First-principles data

1. interstitial O near the interface of amorphous HfO2 on amorphous In2O3, 2.4 Å into the amorphous HfO2 from interface 1, bonded to 1 Hf + 2 O at charge +2, bonded to 2 Hf + 2 In at charge -2: DFT-HSE06 (remark: one site in one model; the defect moves or rebonds away from this site; this method missed its lab check; includes rebonding) mass-weighted atomic displacement on charge capture or emission, ΔQ (0/-2) 12.8 amu^½ Å
2. O vacancy near the interface of HfO₂/SiO₂ on the (001) surface of Si, a-SiO₂, 0.4 Å from interface 3, the 2nd SiO₂/HfO₂ interface, 2 Hf + 1 Si nearest neighbours: DFT-HSE06 (remark: one site in one model; a metastable level; not converged with the cell's size; this method missed its lab check) mass-weighted atomic displacement on charge capture or emission, ΔQ (+2/+1) 6.7 amu^½ Å
3. near-interface O interstitial in the m-ZrO₂(001)/a-SiO₂ stack, 4.1 Å inside a-SiO₂ from interface 1, Si coordination number 2 (q = 0) and 2 (q = -2): DFT-HSE06 (remark: one site in one model; a metastable level; includes a wider rearrangement of the stack; the defect moves or rebonds away from this site; not converged with the cell's size; its depth differs with its charge; this method missed its lab check; includes rebonding) mass-weighted atomic displacement on charge capture or emission, ΔQ (-1/-2) 19.4 amu^½ Å
4. near-interface oxygen vacancy in the Al₂O₃/As-terminated In₀.₅Ga₀.₅As(001) stack, 5.2 Å from the upper As-terminated (001) face of In₀.₅Ga₀.₅As, interface 1, into amorphous Al₂O₃, 3 Al bonded: DFT-HSE06 (remark: one site in one model; one charge is only metastable; the glass itself may hold the carrier; this method missed its lab check; includes rebonding) mass-weighted atomic displacement on charge capture or emission, ΔQ (+1/0) 12.8 amu^½ Å
5. cubic diamond (C), selenium substitutional, M_tot = 0 μ_B at q = 0, M_tot = 1 μ_B at q = -1, metastable state at q = 0: DFT-r2SCAN (remark: one charge would lose its carrier to a band) mass-weighted structural difference ΔQ = (Σ m_i ΔR_i²)^½ between charge states 0 and -1 2.44 amu^½ Å, maximum atomic displacement between charge states 0 and -1 0.23 Å
6. ZnO, gallium–vacancy defect pair (Ga(Zn)–V(Zn)), spin state with total moment 2 μB for defect charge +1 and 1 μB for defect charge 0: DD-r²SCAN mass-weighted structural difference ΔQ = (Σ m_i ΔR_i²)^½ between charge states +1 and 0 2.69 amu^½ Å, maximum atomic displacement between charge states +1 and 0 0.18 Å
7. GaN, calcium–vacancy defect pair (Ca(Ga)–V(Ga)), spin state with total moment 1 μB for defect charge +1 and 0 μB for defect charge 0: DFT-r2SCAN (remark: the same atoms are lower as another defect) mass-weighted structural difference ΔQ = (Σ m_i ΔR_i²)^½ between charge states +1 and 0 1.81 amu^½ Å, maximum atomic displacement between charge states +1 and 0 0.13 Å
8. 2H-WSe₂, chlorine replacing selenium, spin state with total moment 0 μB for defect charge +1 and 1 μB for defect charge 0: HISS mass-weighted structural difference ΔQ = (Σ m_i ΔR_i²)^½ between charge states +1 and 0 3.03 amu^½ Å, maximum atomic displacement between charge states +1 and 0 0.26 Å
9. HfZrO4 (space group Pc), F on O's site next to interstitial H, on the O site with 1 Hf + 2 Zr neighbours at a mean 2.11 Å, net spin 1 μB at charge -1 and 0 μB at charge -2: HISS (remark: one charge is never the lowest (negative U)) mass-weighted structural difference ΔQ = (Σ m_i ΔR_i²)^½ between charge states -1 and -2 7.88 amu^½ Å, maximum atomic displacement between charge states -1 and -2 1.00 Å
10. wurtzite BeO (space group P63mc), Li on Be's site, net spin 2 μB at charge +1 and 1 μB at charge 0: DFT-r2SCAN (remark: one charge would lose its carrier to a band; depends on the cell's size) mass-weighted structural difference ΔQ = (Σ m_i ΔR_i²)^½ between charge states +1 and 0 0.71 amu^½ Å, maximum atomic displacement between charge states +1 and 0 0.17 Å
11. diamond-cubic Ge (space group Fd-3m), In on Ge's site next to a vacancy of Ge, net spin 1 μB at charge -2 and 0 μB at charge -3: DFT-HSE06 (remark: it has rearranged away from the named sites; depends on the cell's size) mass-weighted structural difference ΔQ = (Σ m_i ΔR_i²)^½ between charge states -2 and -3 0.79 amu^½ Å, maximum atomic displacement between charge states -2 and -3 0.03 Å
12. corundum (Al₂O₃), technetium replacing aluminum, spin state with total moment 1 μB for defect charge +3 and 2 μB for defect charge +2: DD-r²SCAN mass-weighted structural difference ΔQ = (Σ m_i ΔR_i²)^½ between charge states +3 and +2 1.19 amu^½ Å, maximum atomic displacement between charge states +3 and +2 0.13 Å
13. GaP, arsenic replacing gallium, spin state with total moment 0 μB for defect charge +2 and 1 μB for defect charge +1: DD-r²SCAN (remark: the same atoms are lower as another defect) mass-weighted structural difference ΔQ = (Σ m_i ΔR_i²)^½ between charge states +2 and +1 1.45 amu^½ Å, maximum atomic displacement between charge states +2 and +1 0.10 Å
14. Si2N2O (space group Cmc21), Cu on Si's site, net spin 2 μB at charge -1 and 1 μB at charge -2: DD-r²SCAN mass-weighted structural difference ΔQ = (Σ m_i ΔR_i²)^½ between charge states -1 and -2 1.21 amu^½ Å, maximum atomic displacement between charge states -1 and -2 0.10 Å
15. diamond cubic Si (space group Fd-3m), C on Si's site next to interstitial Cr, net spin 5 μB at charge +1 and 4 μB at charge 0, in a metastable form at charge +1: HISS (remark: the pair isn't bound at some charges; a lower electronic state isn't ruled out) mass-weighted structural difference ΔQ = (Σ m_i ΔR_i²)^½ between charge states +1 and 0 6.60 amu^½ Å, maximum atomic displacement between charge states +1 and 0 0.57 Å
16. β-Si₃N₄, germanium–germanium defect pair (Ge(Si)–Ge(Si)), spin state with total moment 0 μB for defect charge 0 and 1 μB for defect charge -1: DFT-HSE06 (remark: one charge is never the lowest (negative U); the pair isn't bound at some charges) mass-weighted structural difference ΔQ = (Σ m_i ΔR_i²)^½ between charge states 0 and -1 2.72 amu^½ Å, maximum atomic displacement between charge states 0 and -1 0.25 Å
17. monoclinic HfO₂, carbon–tin defect pair (C(O)–Sn(Hf)), O sublattice position coordinated by 3 Hf atoms, mean separation 2.08 Å, total spin magnetization 2 μB (charge state 0), 1 μB (charge state -1), metastable state of the -1 defect: DFT-HSE06 (remark: one charge is never the lowest (negative U); the spin is unsure) mass-weighted structural difference ΔQ = (Σ m_i ΔR_i²)^½ between charge states 0 and -1 2.51 amu^½ Å, maximum atomic displacement between charge states 0 and -1 0.14 Å
18. interstitial fluorine near the Si(001)/SiO₂ interface (model 2), depth 1.3 Å in Si (interface 1), bonded to 2 Si in charge state +1 and to 1 Si in charge state -1: DFT-HSE06 (remark: one site in one model; includes a wider rearrangement of the stack; its rebonding leaves an atom further out short of a bond; the defect moves or rebonds away from this site; its depth differs with its charge; this method missed its lab check; includes rebonding) mass-weighted atomic displacement on charge capture or emission, ΔQ (+1/-1) 19.6 amu^½ Å
19. monoclinic ZrO2 (space group P21/c), N on O's site, on the O site with 3 Zr neighbours at a mean 2.09 Å, net spin 0 μB at charge +1 and 1 μB at charge 0: DD-r²SCAN (remark: one charge is never the lowest (negative U)) mass-weighted structural difference ΔQ = (Σ m_i ΔR_i²)^½ between charge states +1 and 0 5.49 amu^½ Å, maximum atomic displacement between charge states +1 and 0 0.86 Å
20. GaAs, sodium replacing gallium, spin state with total moment 1 μB for defect charge -1 and 0 μB for defect charge -2: DFT-HSE06 mass-weighted structural difference ΔQ = (Σ m_i ΔR_i²)^½ between charge states -1 and -2 5.18 amu^½ Å, maximum atomic displacement between charge states -1 and -2 0.45 Å
21. hexagonal La₂O₃, nitrogen replacing oxygen, M_tot = 0 μ_B at q = +7, M_tot = 1 μ_B at q = +6, metastable state at q = +7: DD-r²SCAN (remark: it has rearranged away from the named sites; one charge is never the lowest (negative U); an unsure charge correction) mass-weighted structural difference ΔQ = (Σ m_i ΔR_i²)^½ between charge states +7 and +6 3.26 amu^½ Å, maximum atomic displacement between charge states +7 and +6 0.19 Å
22. zinc-blende ZnS (space group F-43m), vacancy of S, net spin 0 μB at charge +2 and 1 μB at charge +1: DD-r²SCAN (remark: one charge is never the lowest (negative U)) mass-weighted structural difference ΔQ = (Σ m_i ΔR_i²)^½ between charge states +2 and +1 7.25 amu^½ Å, maximum atomic displacement between charge states +2 and +1 0.44 Å
23. wurtzite AlN (space group P63mc), As on Al's site, net spin 0 μB at charge +2 and 1 μB at charge +1: HISS (remark: one charge is never the lowest (negative U)) mass-weighted structural difference ΔQ = (Σ m_i ΔR_i²)^½ between charge states +2 and +1 1.87 amu^½ Å, maximum atomic displacement between charge states +2 and +1 0.39 Å
24. bixbyite In₂O₃, cobalt replacing indium, In sublattice position coordinated by 6 O atoms, mean separation 2.18 Å, total spin magnetization 3 μB (charge state +1), 4 μB (charge state 0), metastable state of the +1 defect: DD-r²SCAN mass-weighted structural difference ΔQ = (Σ m_i ΔR_i²)^½ between charge states +1 and 0 2.40 amu^½ Å, maximum atomic displacement between charge states +1 and 0 0.21 Å